Calculated properties

Formula & System & Functional & Remark & Result \\
\hline
gaseous GeO2 & name: germanium dioxide & G0W0@ωB97X-D3(BJ)//ωB97X-D3(BJ) & not checked against measurements & IE of occupied level 5, numbered from the top with degenerate levels merged 29.4 eV; IE of occupied level 6, numbered from the top with degenerate levels merged 29.9 eV \\
gaseous SF6 & name: sulfur hexafluoride & G0W0@ωB97X-D3(BJ)//ωB97X-D3(BJ) & not checked against measurements & IE of occupied level 5, numbered from the top with degenerate levels merged 22.5 eV; IE of occupied level 6, numbered from the top with degenerate levels merged 26.7 eV; IE of occupied level 7, numbered from the top with degenerate levels merged 38.8 eV; IE of occupied level 8, numbered from the top with degenerate levels merged 40.0 eV \\
gaseous GeH3I & name: iodogermane & G0W0@ωB97X-D3(BJ)//ωB97X-D3(BJ) & not checked against measurements & IE of occupied level 5, numbered from the top with degenerate levels merged 21.6 eV \\